[RPBE] B at the Σ5 (210)[001] symmetric tilt grain boundary in fcc Rh, 1.24 solute atoms per nm² (remark: the same calculation in r2SCAN missed its lab check): segregation energy from its most stable site in bulk Rh (negative if bound) (most stable site) = -1.04 eV